AlCuPt₂ [#123], +1.2% [001] uniaxial strain | r²SCAN+rVV10 | near-Fermi-level density of states (DOS, window half-width ≈ 0.2 eV) 0.196 states/eV per atom | ⟨vF⟩ 6.069 10⁵ m/s
B2 AlCo [Pm-3m] | LDA+SOC | near-Fermi-level density of states (DOS, window half-width ≈ 0.2 eV) 0.508 states/eV per atom | ⟨vF⟩ 3.072 10⁵ m/s